We ran r2SCAN on the (11-20) surface of La2YMg2 [R-3m] and found that its work function is 3.4 eV.

We ran r2SCAN on a (10-11)-oriented surface of titanium nitride (Ti3N) [P6322] and found that its work function is 3.2 eV.

We ran r2SCAN on a (10-2)-oriented surface of intermetallic SrPt3Ga6 [P21/m] and found that its work function is 3.4 eV.

When a (11-20)-oriented surface of intermetallic KAg3Au2 [P6/mmm] is calculated with r2SCAN, the work function is 3.6 eV.

When the (331) surface of CuGe2 [Fm-3m] is calculated with r2SCAN, the work function is 4.6 eV.

We ran r2SCAN on a (10-11)-oriented surface of AlB2-type calcium diboride and found that its work function is 4.0 eV.

We ran r2SCAN on a (0001)-oriented surface of chromium technetium carbide (CrTc2C2) [P63/mmc] (no spin) and found that its work function is 4.3 eV.

When the (100) surface of V2Mo2C3 [I4/mmm] is calculated with r2SCAN, the work function is 4.2 eV.

When a (10-11)-oriented surface of intermetallic ZrTi2 [P6/mmm] is calculated with r2SCAN, the work function is 3.8 eV.

When a (112)-oriented surface of intermetallic Zr6Os2Ir [I4/mmm] is calculated with r2SCAN, the work function is 3.6 eV.

When a (01-18)-oriented surface of copper silicide (Cu3Si2) [R-3m] is calculated with r2SCAN, the work function is 4.5 eV.

When a (110)-oriented surface of intermetallic Ti3W [Fm-3m] is calculated with r2SCAN, the work function is 4.2 eV.

We ran r2SCAN on a (111)-oriented surface of intermetallic MnFe6Co2 [C2/m] and found that its work function is 4.0 eV.

When a (001)-oriented surface of intermetallic NaAu2Tl [Pmma] is calculated with r2SCAN, the work function is 3.4 eV.

We ran r2SCAN on a (110)-oriented surface of intermetallic NiCd [P4/mmm] (no spin) and found that its work function is 4.3 eV.

When the (331) surface of C15 ZrV2 [Fd-3m] is calculated with PBEsol, the work function is 3.6 eV.

We ran r²SCAN+rVV10 on a (40-1)-oriented surface of intermetallic TiNb2 [P21/m] and found that its work function is 4.5 eV.

When the (101) surface of Sn4As3Se [I4/mmm] is calculated with r2SCAN, the work function is 4.5 eV.

When the (311) surface of LaO [Fm-3m] is calculated with PBEsol, the work function is 2.5 eV.

When a (105)-oriented surface of intermetallic CaPt2Be2 [I4/mmm] is calculated with r2SCAN, the work function is 3.3 eV.

When a (201)-oriented surface of Sc4Se3S2 [C2/m] is calculated with r²SCAN+rVV10, the work function is 3.8 eV.

We ran r2SCAN on the (0001) surface of ScMgB4 [P6/mmm] and found that its work function is 3.4 eV.

We ran r²SCAN+rVV10 on the (02-21) surface of ZrPt3 [R-3m] and found that its work function is 4.9 eV.

We ran r2SCAN on a (112)-oriented surface of molybdenum rhenium silicide (Mo4ReSi3) [I4/mcm] and found that its work function is 4.4 eV.